DFT results

δ′-dititanium nitride (I4_1/amd) (-2.4% biaxial strain in the (001) plane) was studied in GFN1-xTB (tight binding), where its strain energy equals 10.08 meV/atom and its mean biaxial stress (tension positive) equals -6.212 GPa.
Within PBE+rVV10L, Ge3Si5 (P3m1) (-3% biaxial strain in the (0001) plane) is found to have a strain energy of 25.91 meV/atom and a mean biaxial stress (tension positive) of -6.648 GPa.